{"formula": "SrTiIrGa", "sg": "No. 216", "xc": "DFT (PBEsol)", "hole mass (harmonic mean over directions) [m_e]": 0.396, "shear modulus (Hill average) [GPa]": 15.31, "Young's modulus (Hill average) [GPa]": 44.01, "elastic constant C11 [GPa]": 165.0, "elastic constant C12 [GPa]": 94.64}
{"formula": "BaMgO₂", "sg": "No. 62", "xc": "EV93", "hole mass (harmonic mean over directions) [m_e]": 1.488}